Q: What does LDA give for tetragonal Pb₂CdS₃ [I4/mmm]?
A: The elastic constant C44 is 16.10 GPa, the Poisson's ratio (Hill average) is 0.296, the longitudinal speed of sound in a polycrystal is 3.732 km/s, the transverse speed of sound in a polycrystal is 2.009 km/s and the elastic Debye temperature is 234.6 K.

Task: estimate the PET-MAD-S 1.6 (machine-learned potential) result for Y2TiIr3 [P4/mmm].
Answer: elastic constant C44 53.45 GPa, Poisson's ratio (Hill average) 0.332, longitudinal speed of sound in a polycrystal 4.348 km/s, transverse speed of sound in a polycrystal 2.183 km/s and elastic Debye temperature 277.1 K

Q: What does PET-OMat-S+D3(BJ) (machine-learned potential) give for trigonal Pd₃Ta₂S₈ [P3̄m1]?
A: The elastic constant C44 is 8.48 GPa and the Poisson's ratio (Hill average) is 0.339.

Task: estimate the PBEsol result for tetragonal MgNa₂SnTe₄ [I4̄].
Answer: elastic constant C44 7.43 GPa

Q: What does PET-MAD-S 1.6 (machine-learned potential) give for Cd3ZnSe4 [R3m]?
A: The elastic constant C44 is 15.55 GPa, the Poisson's ratio (Hill average) is 0.344, the longitudinal speed of sound in a polycrystal is 3.680 km/s, the transverse speed of sound in a polycrystal is 1.796 km/s and the elastic Debye temperature is 199.6 K.

Task: estimate the MACE-MPA-0 (machine-learned potential) result for rhombohedral Ta₂WCo₉ [R3m].
Answer: elastic constant C44 98.06 GPa, Poisson's ratio (Hill average) 0.297, longitudinal speed of sound in a polycrystal 5.638 km/s, transverse speed of sound in a polycrystal 3.032 km/s and elastic Debye temperature 440.3 K

Task: estimate the MACE-MPA-0 (machine-learned potential) result for Ti5Pb4 [I4/mmm].
Answer: elastic constant C44 56.97 GPa, Poisson's ratio (Hill average) 0.301, longitudinal speed of sound in a polycrystal 3.812 km/s, transverse speed of sound in a polycrystal 2.032 km/s and elastic Debye temperature 247.8 K

Task: estimate the MACE-MPA-0 (machine-learned potential) result for tetragonal CoPd₄Ga₅ [P4/mmm].
Answer: elastic constant C44 38.67 GPa, Poisson's ratio (Hill average) 0.406, longitudinal speed of sound in a polycrystal 4.127 km/s, transverse speed of sound in a polycrystal 1.639 km/s and elastic Debye temperature 227.6 K

Task: estimate the MACE-MPA-0 (machine-learned potential) result for tetragonal W₂CrMo [P4/mmm].
Answer: elastic constant C44 118.8 GPa, Poisson's ratio (Hill average) 0.326, longitudinal speed of sound in a polycrystal 6.122 km/s, transverse speed of sound in a polycrystal 3.111 km/s and elastic Debye temperature 421.6 K

Task: estimate the PET-OMAD-S (machine-learned potential) result for Ca2Ag5Al2 [P4/mmm].
Answer: elastic constant C44 22.10 GPa, Poisson's ratio (Hill average) 0.406, longitudinal speed of sound in a polycrystal 3.662 km/s, transverse speed of sound in a polycrystal 1.456 km/s and elastic Debye temperature 180.3 K

Task: estimate the Stillinger-Weber (force field) result for rhombohedral Hg₂Cd₃Te₅ [R3m].
Answer: elastic constant C44 15.91 GPa, Poisson's ratio (Hill average) 0.318, longitudinal speed of sound in a polycrystal 3.127 km/s, transverse speed of sound in a polycrystal 1.615 km/s and elastic Debye temperature 166.4 K

Task: estimate the PET-MAD-S 1.6+D3(BJ) (machine-learned potential) result for MgPbHg2Te4 [I-42m].
Answer: elastic constant C44 2.74 GPa, Poisson's ratio (Hill average) 0.449, longitudinal speed of sound in a polycrystal 2.541 km/s, transverse speed of sound in a polycrystal 0.776 km/s and elastic Debye temperature 78.77 K